When C₄H₁₆Ga₂MnN₄S₄ (space group No. 15) is calculated with r2SCAN+rVV10, the elastic constant (C46) is -2.9 GPa.

When Ca2CeThAs4 (space group P2/m) is calculated with r2SCAN+rVV10, the elastic constant (C11) is 109 GPa, the elastic constant (C12) is 34.1 GPa, the elastic constant (C13) is 45.7 GPa, the elastic constant (C22) is 127 GPa, the elastic constant (C23) is 46.3 GPa and the elastic constant (C33) is 112 GPa.